Compound; Space group; Functional; Result
DyPtSn; P6̄2m; r2SCAN meta-GGA; "⟨q_Bader⟩(Dy) 1.65 e; ⟨q_Bader⟩(Pt) -1.72 e; ⟨q_Bader⟩(Sn) 0.07 e"
Ba₂ZnIn₃Sn₄; P4̄m2; r2SCAN meta-GGA; "⟨q_Bader⟩(Ba) 1.32 e; ⟨q_Bader⟩(Zn) -0.10 e; ⟨q_Bader⟩(In) -0.09 e; ⟨q_Bader⟩(Sn) -0.56 e"
Ce₂Mn₂C₃; C2/m; r2SCAN meta-GGA; "⟨q_Bader⟩(Ce) 1.50 e; ⟨q_Bader⟩(Mn) 0.79 e; ⟨q_Bader⟩(C) -1.52 e"
Ti2Mn3Sb2; R3m; r2SCAN meta-GGA; "⟨q_Bader⟩(Ti) 0.99 e; ⟨q_Bader⟩(Mn) -0.01 e; ⟨q_Bader⟩(Sb) -0.97 e"
NaAc₄AuO₈; Cmmm; r2SCAN meta-GGA; "⟨q_Bader⟩(Na) 0.87 e; ⟨q_Bader⟩(Au) 0.98 e; ⟨q_Bader⟩(Ac) 2.24 e; ⟨q_Bader⟩(O) -1.35 e"
Y₈Sb₄AsSe₃; R3̄m; r2SCAN+rVV10; "⟨q_Bader⟩(Y) 1.74 e; ⟨q_Bader⟩(Sb) -1.81 e; ⟨q_Bader⟩(As) -1.96 e; ⟨q_Bader⟩(Se) -1.57 e"
LaPS4; P21/m; r2SCAN+rVV10; "⟨q_Bader⟩(La) 1.96 e; ⟨q_Bader⟩(P) 1.65 e; ⟨q_Bader⟩(S) -0.90 e"
Na₃ScF₆; P2₁/c; r2SCAN meta-GGA; "⟨q_Bader⟩(Na) 0.91 e; ⟨q_Bader⟩(Sc) 2.23 e; ⟨q_Bader⟩(F) -0.82 e"
Ca₂ZrVO₆; C2/m; r2SCAN+U; "⟨q_Bader⟩(Ca) 1.61 e; ⟨q_Bader⟩(Zr) 2.61 e; ⟨q_Bader⟩(V) 2.25 e; ⟨q_Bader⟩(O) -1.35 e"
VNi₅Pt₂; Pbam; r2SCAN meta-GGA; "⟨q_Bader⟩(V) 1.29 e; ⟨q_Bader⟩(Ni) 0.09 e; ⟨q_Bader⟩(Pt) -0.86 e"
SrTi₈S₁₆; P3̄m1; r2SCAN+rVV10; "⟨q_Bader⟩(Sr) 1.59 e; ⟨q_Bader⟩(Ti) 1.83 e; ⟨q_Bader⟩(S) -1.01 e"
K₂PbCuCl₆; P2₁/c; r2SCAN+U+rVV10; "⟨q_Bader⟩(K) 0.87 e; ⟨q_Bader⟩(Pb) 1.32 e; ⟨q_Bader⟩(Cu) 1.04 e; ⟨q_Bader⟩(Cl) -0.68 e"